Simulation summary

According to PBE+D3(BJ), HfSTe (#156) has a density of states N(E) averaged over approximately EF ± 0.4 eV of 0.222 states/eV per atom.